HSE06 predicts that Rh on Cd's site in wurtzite CdSe [P63mc] has a nearest-neighbor Rh-Se distance (charge state 0) of 2.52 Å and a displacement of Rh from the lattice site in charge state 0 of 0.02 Å.